First-principles data

compound  system  theory  remark  result
amorphous oxide with a metal composition of In:Ga:Zn = 1:1:4  O atom (neighbours Ga at 1.83 Å (which has 3 O), Zn at 1.99 Å (5 O), Zn at 2.07 Å (4 O), Zn at 2.14 Å (5 O); 2.78 Å from the defect) at interstitial H (charge -1; as H on metal; nearest metals Ga at 1.6 Å, Zn at 2.6 Å, Zn at 2.9 Å, Zn at 3.0 Å and Zn at 3.0 Å)  r2SCAN ΔSCF  not checked against measurements; a learned potential made the glass; usually not the lowest form at this charge; without the cell's charged background, about 0.2 eV higher per unit of positive charge  O 1s core-level binding energy shift relative to the O average in the defect-free film -0.31 eV
W/a-HfO2/W junction with (110)-oriented electrodes  O atom (bonded to 3 Hf at 2.04 to 2.27 Å; 3.5 Å into the amorphous HfO2 from the electrode's outer plane) in a stack  r2SCAN ΔSCF  atoms' shifts narrowly missed their lab check; one small model of the interface; the stack has a lower, rebuilt form; the shift's zero is unsure by a few tenths of an eV  O 1s peak shift toward higher binding energy from the average position in a-HfO2 at 3 to 5.5 Å from the metal surface 0.18 eV
underdense amorphous InGaZnO4 of density 5.53 g/cm³  O atom (of those within 4 Å) whose 1s level changes most at an O vacancy (charge 0)  LAK ΔSCF on r2SCAN geometries  not checked against measurements; a learned potential made the glass; some sites may ionize in a larger cell; some sites include a lasting rearrangement of the glass  O 1s ⟨ΔE_b⟩ over 31 sites (zero at the mean O binding energy of the film without defects) -0.11 eV; O 1s binding energy minus its mean over O atoms in the defect-free film, lowest of 31 sites -1.14 eV; O 1s core-level binding energy shift relative to the O average in the defect-free film (maximum over 31 sites) 1.24 eV; 1-standard-deviation spread of the O 1s XPS chemical shift over 31 sites 0.57 eV; relative O 1s binding energy (O mean in the defect-free film set to zero), mean across the 5 sites with 2 Ga + 1 Zn coordination 0.13 eV; relative O 1s binding energy (O mean in the defect-free film set to zero), mean across the 4 sites with 2 In + 1 Ga coordination -0.32 eV
clean α-Al2O3(0001) surface  O atom (bonded to H and C, and to Al of the surface) of intact adsorbed MeOH, surface coverage 0.73 nm⁻²  PBEsol ΔSCF on r2SCAN+rVV10 geometries  not checked against measurements  O 1s CLS (ref. O bonded to H and C in MeOH gas) 1.13 eV